DFT results

Crystal & Space group & Case & Functional & Remark & Ballistic conductance per width (Fermi level shifted by -0.2 eV) [G₀/nm] & Ballistic conductance per width (Fermi level shifted by -0.1 eV) [G₀/nm] & Ballistic conductance per width (Fermi level shifted by +0.1 eV) [G₀/nm] & Ballistic conductance per width (Fermi level shifted by +0.2 eV) [G₀/nm] \\
\hline
Au & Fm$\bar{3}$m, No. 225 & free-standing (110) nanofilm (thickness 1.17 nm), 8-atomic-layer film with current flowing along [001] at 300 K & PBEsol on rescaled r2SCAN geometries & not checked against measurements & 11.3 & 11.3 & 10.8 & 11.2 \\